DFT results

Q: What does r²SCAN on r²SCAN+rVV10 geometries give for the reaction Si-C + H2O → Si-OH + H-C of one molecule with one Si-C bond in hydrogenated amorphous silicon carbide (SiC:H) with 42% H (modelled as Si40C44H60) (mean over 3 typical bonds) (remark: barely checked against measurements; the glass is a bond-switching model; probably about 0.2 eV too low, to judge by coupled cluster on molecules)?
A: The transition-state energy relative to the gas-phase molecule and pristine glass is 2.77 eV and the E_TS − E(lowest state of the molecule beside the bond) is 2.90 eV.

Task: estimate the ωB97M-V//r²SCAN+rVV10 result for the reaction HfCl4 → HfCl3* + Cl* at a full inhibitor layer of benzenethiol (bound by PhSH + OH* → C6H5S* + H2O; 4.2 per nm²) on amorphous HfO2 with 6.7 OH per nm² (1.19 nm² cell) (remark: not checked against measurements; one patch of a glass that a learned potential made).
Answer: TS energy relative to separated reactants 0.07 eV, surface reaction barrier starting from the adsorbed state 0.89 eV, change in transition-state energy due to the inhibitor (inhibited − uninhibited, most favorable site on each) 2.61 eV and ΔE_r for forming the adsorbed products from the non-interacting reactants -0.08 eV

Q: What does HSE06-D3(BJ)//r²SCAN+rVV10 give for the reaction F* + MoOCl4 → Cl* + MoOFCl3 on amorphous Al2O3 surface with 7.2 F atoms per nm² (simulation cell cross-section 1.11 nm²) (remark: r2SCAN+rVV10 missed its lab check on barriers; a lower path may exist; one patch of a glass that a learned potential made; the slab has a lower form)?
A: The TS energy relative to separated reactants is -0.36 eV.

Q: What does HSE06-D3(BJ)//r²SCAN+rVV10 give for the reaction [C7H17NO2Si]H* + MoO2Cl2 → [C7H17NO2Si]MoO2Cl* + HCl at a full inhibitor layer of (3-aminopropyl)triethoxysilane (bound by APTES + H* → SiC7H18NO2* + C2H6O; 1.4 per nm²), less one molecule per cell, on a-SiO2 slab with 4.1 surface OH per nm² (simulation cell cross-section 1.45 nm²) (remark: not checked against measurements; one patch of a glass that a learned potential made; the slab has a lower form)?
A: The TS energy relative to separated reactants is 0.12 eV, the surface reaction barrier starting from the adsorbed state is 1.35 eV, the ΔE_r for forming the adsorbed products from the non-interacting reactants is -0.07 eV and the ΔE_r for non-interacting reactants going to non-interacting products is 0.24 eV.

Q: What does optB88-vdW//r²SCAN+rVV10 give for the reaction [S]* + Mo(NtBu)2(NMe2)2 → NMe2* + [S]Mo(NtBu)2(NMe2)* (Mo(NtBu)2(NMe2)2 = bis(tert-butylimido)bis(dimethylamido)molybdenum) at a full inhibitor layer of butanethiol (bound by BuSH → C4H9* + S* + ½ H2; 2.7 per nm²) on W(110) (clean surface) (simulation cell cross-section 1.48 nm²) (remark: not checked against measurements; an unconfirmed saddle)?
A: The TS energy relative to separated reactants is 0.52 eV and the surface reaction barrier starting from the adsorbed state is 1.64 eV.

Q: What does rev-vdW-DF2 on r²SCAN+rVV10 geometries give for the reaction Si-H + H2 → Si-H + H2 of one molecule with one Si-H bond in hydrogenated a-Si containing 10 atomic percent hydrogen (represented by H12Si108) (at one 1.49 Å bond picked as typical, with the attacked Si bonded to 1 H and 3 Si, and the leaving H to 1 Si) (remark: barely checked against measurements; a learned potential made the glass; other bonds change too; some cells of the glass have a lower form; probably about 0.2 eV too low, to judge by coupled cluster on molecules)?
A: The transition-state energy relative to the gas-phase molecule and pristine glass is 2.43 eV.

Task: estimate the rev-vdW-DF2//r²SCAN+rVV10 result for the reaction [C5H7O2]* + Ru(EtCp)2 → EtCp* + [C5H7O2]Ru(EtCp)* (Ru(EtCp)2 = bis(ethylcyclopentadienyl)ruthenium) at a full inhibitor layer of acetylacetone (enol) (bound by Hacac → C5H7O2* + ½ H2; 3.4 per nm²), less one molecule per cell, on TiN(100) (clean surface) (simulation cell cross-section 1.78 nm²) (remark: not checked against measurements; a structure isn't fully relaxed; from a constrained structure, not a true saddle).
Answer: TS energy relative to separated reactants 4.36 eV

Task: estimate the optB88-vdW//r²SCAN+rVV10 result for the reaction N-H* + Ru(EtCp)2 → N-Ru(EtCp)* + EtCpH (Ru(EtCp)2 = bis(ethylcyclopentadienyl)ruthenium) at a full inhibitor layer of hexafluoroacetylacetone (enol) (bound by Hhfac + NH2* → C5HO2F6* + NH3; 1.7 per nm²) on amorphous Si3N4 surface with 4.3 NH2 nm⁻² and 4.3 NH nm⁻² (simulation cell cross-section 1.16 nm²) (remark: not checked against measurements; its edge-sharing tetrahedra may be unusually reactive; one patch of a glass that a learned potential made; the slab has a lower form).
Answer: TS energy relative to separated reactants 2.22 eV, surface reaction barrier starting from the adsorbed state 3.12 eV, change in transition-state energy due to the inhibitor (inhibited − uninhibited, most favorable site on each) 0.93 eV, ΔE_r for forming the adsorbed products from the non-interacting reactants 1.64 eV and ΔE_r for non-interacting reactants going to non-interacting products 3.11 eV

Q: What does optB88-vdW//r²SCAN+rVV10 give for the reaction Hf(NEtMe)4 → Hf(NEtMe)3* + NEtMe* (Hf(NEtMe)4 = tetrakis(ethylmethylamido)hafnium) at a full inhibitor layer of acetylacetone (enol) (bound by Hacac → C5H7O2* + ½ H2; 2.5 per nm²), less one molecule per cell, on Ru(0001) (clean surface) (simulation cell cross-section 1.57 nm²) (remark: not checked against measurements; from a constrained structure, not a true saddle)?
A: The TS energy relative to separated reactants is -0.07 eV, the surface reaction barrier starting from the adsorbed state is 1.39 eV and the change in transition-state energy due to the inhibitor (inhibited − uninhibited, most favorable site on each) is 2.24 eV.

Q: What does rev-vdW-DF2//r²SCAN+rVV10 give for the reaction [C6H5S]* + Hf(NMe2)4 → NMe2* + [C6H5S]Hf(NMe2)3 (Hf(NMe2)4 = tetrakis(dimethylamido)hafnium) at a full inhibitor layer of benzenethiol (bound by PhSH → C6H5S* + ½ H2; 5.4 per nm²), less one molecule per cell, on Cu(111) (clean surface) (simulation cell cross-section 1.48 nm²) (remark: not checked against measurements; a higher saddle may lie on the way; an inhibitor lifts off the surface, over an unknown barrier; from a constrained structure, not a true saddle)?
A: The TS energy relative to separated reactants is 1.64 eV and the surface reaction barrier starting from the adsorbed state is 2.21 eV.

Task: estimate the r²SCAN+rVV10 result for the reaction O-[C3H9Si]* + MoCl5 → O-MoCl4* + [C3H9Si]Cl at a full inhibitor layer of (dimethylamino)trimethylsilane (bound by SiMe3(NMe2) + H* → SiC3H9* + C2H7N; 2.8 per nm²), less one molecule per cell, on Cu2O(100) with 5.6×10¹⁴ cm⁻² bridging OH (copper native oxide model) (simulation cell cross-section 1.43 nm²) (remark: not checked against measurements; an unconfirmed saddle).
Answer: TS energy relative to separated reactants -0.09 eV and surface reaction barrier starting from the adsorbed state 2.36 eV

Q: What does ωB97M-V//r²SCAN+rVV10 give for the reaction MoO2Cl* + H2 → MoHO2* + HCl on amorphous MoO3 with 4.1 OH per nm² (a model of molybdenum's native oxide), carrying the product of O-H* + MoO2Cl2 → O-MoO2Cl* + HCl (simulation cell cross-section 1.46 nm²) (remark: not checked against measurements; an approximate top, which may be no true saddle; one patch of a glass that a learned potential made; the precursor's own reaction is doubtful)?
A: The TS energy relative to separated reactants is 1.30 eV.